Computed values

r²SCAN on HSE06 geometries run on rutile O2Sn, Zn–Zn defect pair (ZnSn–ZnSn), charge -3, spin 1/2, about Cs symmetry finished: total net spin on oxygen atoms = 1.01 electrons, total net spin on tin atoms = -0.01 electrons, total net spin on zinc atoms = 0.00 electrons